DFT results

Crystal; Space group; System; Theory; Remark; Result
FeNiB; Ima2; at 4 GPa; GGA-PBE; -; "electronic DOS in a window of about ±0.2 eV centered on the Fermi energy 0.774 states/eV per atom; spin polarization near the Fermi level -33.10 %; largest on-site spin moment 1.843 Bohr magnetons"
RbLaCuO3 (rubidium lanthanum copper oxide); Imm2; at 2 GPa; LAK; -; electronic DOS in a window of about ±0.2 eV centered on the Fermi energy 0.144 states/eV per atom
BaSrRu2O6; Imm2; +3% uniaxial strain along [010]; LAK; -; "electronic DOS in a window of about ±0.2 eV centered on the Fermi energy 0.250 states/eV per atom; spin polarization near the Fermi level -93.17 %; largest on-site spin moment 1.375 Bohr magnetons"
cubic NiO; -; at 20 GPa; GGA-PBEsol; doubtful; "electronic DOS in a window of about ±0.2 eV centered on the Fermi energy 0.853 states/eV per atom; average Fermi velocity 4.377 10⁵ m/s"
Ta2RuCu intermetallic; P4mm; -; LAK; -; "electronic DOS in a window of about ±0.2 eV centered on the Fermi energy 0.387 states/eV per atom; average Fermi velocity 4.305 10⁵ m/s"
TiTaNbSi6; P2; -; LDA; -; electronic DOS in a window of about ±0.2 eV centered on the Fermi energy 0.246 states/eV per atom
ZrSi3C2Ge2; Amm2; -; r²SCAN; -; electronic DOS in a window of about ±0.2 eV centered on the Fermi energy 0.209 states/eV per atom
φ-AgIn2; I4/mcm; +0.8% biaxial strain in the (001) plane; LAK; doubtful: the k-mesh, or the interpolation on it, may be too coarse; electronic DOS in a window of about ±0.2 eV centered on the Fermi energy 0.383 states/eV per atom